Formula, Method, Remark, "ΔE_seg (reference: most stable solute site in bulk Mo, negative = segregation favored) [eV]"
"Nb GB diffusion, Σ13 (431)[-111] symmetric tilt boundary in bcc Mo", RPBE, the same calculation in r2SCAN missed its lab check, -0.26